Simulation summary

L11 PtCu in R-3m, +0.5% biaxial strain in the (0001) plane by PBEsol → calculated band gap 0.00 eV
delta-HAlO2 in Pmn21 by LDA → calculated band gap 6.03 eV
rhombohedral SrAl2SnO6 in R32, 7.5 GPa by PBE0@PBE → calculated band gap 2.98 eV
monoclinic W3MoS4Se4 in Pm, ε_[010] = -0.75%, uniaxial by LDA → calculated band gap 0.68 eV
tetragonal Ti3Hf2C2N3 in I4/mmm, biaxial ε_∥ = +1.6%, (001) plane by LDA → calculated band gap 0.00 eV
GeSb2SeTe3, sheet, uniaxial strain of +2.4% in the sheet plane, transverse to the shortest primitive vector by PBE → calculated band gap 0.45 eV
rhombohedral In2AlGaO6 in R3, biaxial ε_∥ = +2.4%, (0001) plane by HSE06@PBE → calculated band gap 3.03 eV
Sc2GaN3 in P3m1, on the lattice of In2GaN3 by PBEsol → calculated band gap 1.99 eV
tetragonal ZnPb3O4 in P4mm by PBE0@PBE → calculated band gap 3.10 eV
trigonal MgCdSSe in P3m1 by r2SCAN+D3(BJ) → calculated band gap 1.88 eV
HfZrO4 in P-4m2 by WC → calculated band gap 4.21 eV
h-BN-type magnesium oxide by GW (G0W0@PBE) → calculated band gap 5.48 eV [experiment: MgO (Fm-3m): band gap 7.6 eV]